First-principles data

1. Ba<sub>2</sub>CuBr<sub>6</sub> [No. 14]: HSE06 calculated minimum direct band gap 2.23 eV